Task: estimate the r2SCAN+SOC result for a neutral Pd-on-Se antisite (PdSe) in padmaite (BiPdSe) (24-atom supercell).
Answer: average DOS within approximately ±0.4 eV of the Fermi level 0.422 states/eV per atom

Task: estimate the PBEsol result for Fe substituting for Ru in YMnRuC2 [I-4m2] (1 in 5).
Answer: average DOS within approximately ±0.4 eV of the Fermi level 0.648 states/eV per atom, spin polarization ratio near the Fermi energy -12.22 % and largest on-site spin moment 0.906 μB

Task: estimate the LDA result for Ag5Al [Pmmn] (remark: doubtful).
Answer: average DOS within approximately ±0.4 eV of the Fermi level 0.310 states/eV per atom

Task: estimate the BEEF-vdW result for a Ge-for-Pt substitution (GePt) in L12 Pt3Ti (sublattice concentration 1/24).
Answer: average DOS within approximately ±0.4 eV of the Fermi level 0.988 states/eV per atom

Task: estimate the HSE06 result for a Te-for-Se substitution (TeSe) (next to 1 Mo and 2 Ti) in Mo2NbSe8Ti [Pmm2] (sublattice concentration 1/16).
Answer: average DOS within approximately ±0.4 eV of the Fermi level 0.405 states/eV per atom

Task: estimate the HSE06 result for AlAsB3N3 [Pm].
Answer: average DOS within approximately ±0.4 eV of the Fermi level 0.124 states/eV per atom

Q: What does r2SCAN give for a neutral Sc-on-Ga antisite in Sc4AgZnGa2 [R-3m] (32-atom cell)?
A: The average DOS within approximately ±0.4 eV of the Fermi level is 0.848 states/eV per atom.

Q: What does vdW-DF2 give for Ag3HfS4 [P-43m]?
A: The average DOS within approximately ±0.4 eV of the Fermi level is 0.707 states/eV per atom.

Q: What does PBEsol give for Ni substituting for Al in TaCo2Al [Fm-3m] (1 in 8)?
A: The average DOS within approximately ±0.4 eV of the Fermi level is 0.609 states/eV per atom, the spin polarization ratio near the Fermi energy is 13.39 %, the net spin magnetization integrated over the cell is 12.55 μB and the largest on-site spin moment is 0.879 μB.

Task: estimate the PBEsol result for ordered Mg3Si0.5Ge1.5 [Amm2].
Answer: average DOS within approximately ±0.4 eV of the Fermi level 0.297 states/eV per atom and mixing enthalpy with respect to P4/mbm Mg3Si2 and P4/mbm Mg3Ge2 1.955 meV atom⁻¹

Q: What does r2SCAN give for neutral H in an interstitial position (H_i) in AgInPd2Sc4 [R-3m] (32-atom supercell)?
A: The average DOS within approximately ±0.4 eV of the Fermi level is 0.680 states/eV per atom.

Q: What does r2SCAN give for a W-for-Ti substitution (WTi) in L21 AlCo2Ti (sublattice concentration 1/8)?
A: The average DOS within approximately ±0.4 eV of the Fermi level is 0.332 states/eV per atom, the spin polarization ratio near the Fermi energy is 89.63 %, the net spin magnetization integrated over the cell is 10 μB and the largest on-site spin moment is 0.949 μB.

Q: What does WC give for Co3Ni3Pd2 [P3m1]?
A: The average DOS within approximately ±0.4 eV of the Fermi level is 1.176 states/eV per atom, the spin polarization ratio near the Fermi energy is -66.96 % and the largest on-site spin moment is 1.839 μB.

Q: What does rev-vdW-DF2 give for a Sb-for-Se substitution (SbSe) (site 6 of 7) in ordered HfSe1.75Te0.25 [P3m1] (sublattice concentration 1/21)?
A: The average DOS within approximately ±0.4 eV of the Fermi level is 0.222 states/eV per atom.

Q: What does HSE06 give for a Bi-for-Sn substitution (BiSn) (site 2 of 4) in ordered Sn0.4Si0.1Ge0.5 [Cm] (sublattice concentration 1/12)?
A: The average DOS within approximately ±0.4 eV of the Fermi level is 0.149 states/eV per atom.

Task: estimate the PBEsol result for a neutral Ga-on-S antisite (5-fold site) in Ag3GaBi3S8 [R-3m] (30-atom cell).
Answer: average DOS within approximately ±0.4 eV of the Fermi level 0.173 states/eV per atom

Q: What does MS-PBEl give for RuSi11Ti6 [P1] (dopant pair: middle)?
A: The average DOS within approximately ±0.4 eV of the Fermi level is 0.459 states/eV per atom.

Task: estimate the LDA result for a neutral vacancy on the S sublattice (VS) (site 1 of 3) in NbS3Se5W3 [P3m1] (36-atom supercell).
Answer: average DOS within approximately ±0.4 eV of the Fermi level 0.307 states/eV per atom

Task: estimate the r2SCAN result for a B substitutional on Cu in AsCu3S4 [P-43m] (1/12 substitution).
Answer: average DOS within approximately ±0.4 eV of the Fermi level 0.350 states/eV per atom

Task: estimate the optB88-vdW result for W substituting for Hf in HfNi2ZnAl4 [I4/mmm] (1 in 4).
Answer: average DOS within approximately ±0.4 eV of the Fermi level 0.323 states/eV per atom

Task: estimate the HSE06 result for Ir3NiPt2 [P-1].
Answer: average DOS within approximately ±0.4 eV of the Fermi level 0.827 states/eV per atom

Q: What does r2SCAN+D3(BJ) give for a neutral vacancy on the Mo sublattice (VMo) (site 4 of 4) in Mo13Nb3 [Pm-3m] (32-atom supercell) (remark: doubtful)?
A: The average DOS within approximately ±0.4 eV of the Fermi level is 0.590 states/eV per atom.

Q: What does LDA give for MoWSi6C8 [Amm2]?
A: The average DOS within approximately ±0.4 eV of the Fermi level is 0.512 states/eV per atom.

Q: What does r2SCAN+SOC give for a neutral vacancy on the Mg sublattice (VMg) in MgPdZnZr [F-43m] (32-atom supercell)?
A: The average DOS within approximately ±0.4 eV of the Fermi level is 0.489 states/eV per atom.

Q: What does vdW-DF3-opt1 give for Cd3Ga [Cmcm]?
A: The average DOS within approximately ±0.4 eV of the Fermi level is 0.350 states/eV per atom.

Q: What does PBEsol give for a neutral vacancy on the Al sublattice (VAl) in ordered In0.875Al0.125 [Fm-3m] (32-atom supercell) (remark: doubtful)?
A: The average DOS within approximately ±0.4 eV of the Fermi level is 0.555 states/eV per atom.

Q: What does mBEEF give for a Li-for-Fe substitution (LiFe) in FeB (iron monoboride) [Cmcm] (sublattice concentration 1/12)?
A: The average DOS within approximately ±0.4 eV of the Fermi level is 0.436 states/eV per atom, the spin polarization ratio near the Fermi energy is -40.09 %, the net spin magnetization integrated over the cell is 19.31 μB and the largest on-site spin moment is 2.076 μB.

Q: What does HSE06 give for a neutral vacancy on the Sc sublattice (VSc) (next to 4 Au, 4 Rh and 6 Sc) in Au2RhSc3 [P4/mmm] (24-atom supercell)?
A: The average DOS within approximately ±0.4 eV of the Fermi level is 0.525 states/eV per atom.

Task: estimate the mBEEF result for Mg2CuGa8 [Cmmm].
Answer: average DOS within approximately ±0.4 eV of the Fermi level 0.338 states/eV per atom

Q: What does HSE06 give for Nb4Ru [C2/m]?
A: The average DOS within approximately ±0.4 eV of the Fermi level is 0.543 states/eV per atom.

Task: estimate the PBEsol result for Al6Hf2ScZr [C2].
Answer: average DOS within approximately ±0.4 eV of the Fermi level 0.629 states/eV per atom and mixing enthalpy with respect to C2 HfZrAl3 and C2 HfScAl3 6.151 meV atom⁻¹

Q: What does MS0 give for a Cu-for-Pt substitution (CuPt) in AgLaPt4 [F-43m] (sublattice concentration 1/16)?
A: The average DOS within approximately ±0.4 eV of the Fermi level is 0.592 states/eV per atom.